[AM05] Cu2Fe2Co2SnGe3 (space group Pmm2) (remark: doubtful: it includes the strain energy of another functional's geometry): excess enthalpy over a mechanical mixture of Pmma CuFeCoGe2 and Pmma CuFeCoSn2 = 21.74 meV per atom